DFT results

When Cd₇S₆Se in P1 is calculated with DD-RSH-CAM, the calculated maximum bandgap in the neighbourhood of the Fermi energy is 2.462 eV and the calculated highest occupied to lowest unoccupied eigenvalue gap is 2.462 eV.
When a neutral native Cl interstitial (Clᵢ) in lanthanum cobalt chloride La₄CoCl₅ in C2/m (relative to the pure elements, supercell of 30 atoms) is calculated with optPBE-vdW (remark: doubtful: it includes the strain energy of another functional's geometry), the energy of formation is -3.2 eV.
We ran r2SCAN on the TiWSiGe₃ (100) surface in C2 (t_film = 4.2 Å) and found that its electronic DOS in a window of about ±0.2 eV centered on the Fermi energy is 0.521 states/eV per atom.
Experiment gives Cu2GeTe3 (tetragonal) a density of 6.13 g/cm³ (X-ray density from measured cell). When Cu₂GeTe₃ in Cm is calculated with r2SCAN, the a is 7.317 Å, the b-axis lattice constant is 12.65 Å, the cell parameter along the c axis is 4.291 Å, the ρ_calc is 6.015 g/cm3, the mean NN distance is 2.565 Å and the average distance from Ge to its 4 nearest neighbors is 2.664 Å.
When PtSn₄ intermetallic in P4/nbm is calculated with BEEF-vdW (remark: doubtful), the electronic DOS in a window of about ±0.2 eV centered on the Fermi energy is 0.431 states/eV per atom.
We ran MACE-MPA-0 (machine-learned potential) on a neutral Ni-on-Co antisite defect (Ni_Co) in CoNi₂Cu intermetallic in P4/mmm (relative to the pure elements, supercell of 32 atoms) and found that its energy of formation is 0.1 eV.
We ran r2SCAN on Sc₆Ir₅ intermetallic in Immm and found that its electronic DOS in a window of about ±0.4 eV centered on the Fermi energy is 0.404 states/eV per atom, its VRH shear modulus G is 66.25 GPa, its Young's modulus (Voigt–Reuss–Hill average) is 173.1 GPa, its Poisson's ratio (Hill) is 0.306, its longitudinal sound velocity vl (polycrystalline) is 4.774 km/s and its aggregate shear-wave velocity VS is 2.523 km/s.
When Li-site Mg (Mg_Li) in lithium barium ruthenium oxide LiBa₂RuO₆ in R3̄m (1 out of 4) is calculated with r2SCAN, the substitution energy E_sub is -2.6 eV.
We ran PBEsol on a neutral Ca-on-La antisite defect (Ca_La) in calcium lanthanum cobalt oxide CaLa₂CoO₆ in R3̄ (calculated in a cell of 30 atoms) and found that its electronic DOS in a window of about ±0.4 eV centered on the Fermi energy is 0.398 states/eV per atom, its spin polarization near the Fermi level is -92.57 %, its net spin magnetic moment per cell is 4 μ_B and its largest atomic spin magnetic moment is 1.054 μ_B.
We ran HSE06 on the Zr₂N₂O (100) surface in I4/mmm (t_film = 6.0 Å) and found that its calculated lowest direct band-gap energy E_dir is 3.623 eV.
When Cl-site O (O_Cl) in K₄HClBr₂ in P2/m (1 out of 4) is calculated with r2SCAN+D4 (remark: doubtful: differences from other cells or methods may come from unequal k-meshes, smearings or other settings), the largest atomic spin magnetic moment is 0.967 μ_B.
We ran WC on Cu-site Ag (Ag_Cu) in calcium copper platinum oxide CaCuPtO₄ in Imma (1 out of 4) (remark: doubtful: the moment doesn't fit the electron count, so bands are partly filled on this k-mesh) and found that its net spin magnetic moment per cell is 2.995 μ_B and its largest atomic spin magnetic moment is 0.517 μ_B.
When WCrInScO₈ in P3m1 is calculated with PBEsol, the heat of formation is -2.2 eV/atom.
We ran r2SCAN on AlIn₂BSb₄ in P1 and found that its electronic DOS in a window of about ±0.4 eV centered on the Fermi energy is 0.073 states/eV per atom.
When a neutral S vacancy (V_S) (5-fold site) in potassium thorium copper sulfide KThCuS₃ in Cmcm (relative to the pure elements, supercell of 36 atoms) is calculated with r2SCAN+D4 (remark: doubtful: it includes the strain energy of another functional's geometry), the energy of formation is 4.6 eV.
We ran vdW-DF-cx on the (001) surface of In2HfCl2Br4 in C2/m (6.0 Å film) and found that its ionization potential is 6.6 eV.
When Ni₅AsTe₂ in Fmmm is calculated with rev-vdW-DF2, the cell volume per atom is 16 Å^3/atom.
When Sn-site Al (Al_Sn) (next to 3 S and 3 Te) in Sn₃Pb₄S₂Te₅ in P1 (1 out of 6) is calculated with PBEsol, the a is 4.416 Å, the b-axis lattice constant is 9.819 Å, the cell parameter along the c axis is 10.76 Å, the average distance from the impurity site to the 6 nearest atoms is 2.840 Å and the relative change in volume per atom is -0.474 %.
We ran HSE06 on the Sc₂Se₂Te (100) surface in Immm (t_film = 5.9 Å) and found that its mean NN distance is 2.657 Å, its film thickness measured between the outermost atomic centers is 4.248 Å and its smallest interatomic separation is 2.531 Å.
When a neutral Cu interstitial in MgMn2Cl6 in C2/m (36-atom cell, from the pure elements) is calculated with r2SCAN+rVV10 (remark: not the ground state), the energy of formation is 2.8 eV.
When Nb-site Mo (Mo_Nb) in NbCo₅ intermetallic in F4̄3m (1 out of 4) is calculated with AM05 (remark: doubtful), the electronic DOS in a window of about ±0.4 eV centered on the Fermi energy is 1.483 states/eV per atom, the spin polarization near the Fermi level is -57.94 %, the net spin magnetic moment per cell is 22.42 μ_B and the largest atomic spin magnetic moment is 1.559 μ_B.
When a neutral native Pd interstitial (Pdᵢ) in Pd₅Bi₂ intermetallic in P1̄ (calculated in a cell of 28 atoms) is calculated with HSE06, the electronic DOS in a window of about ±0.4 eV centered on the Fermi energy is 0.380 states/eV per atom.
We ran r2SCAN on Hf-site Mg (Mg_Hf) in rock-salt HfC in Fm3̄m (1 out of 16) and found that its a is 4.634 Å, its average distance from the impurity site to the 6 nearest atoms is 2.369 Å and its relative change in volume per atom is -0.007 %.
When the GeSiO₄ (010) surface in Cmmm (t_film = 9.2 Å) is calculated with PBEsol, the calculated lowest direct band-gap energy E_dir is 2.048 eV.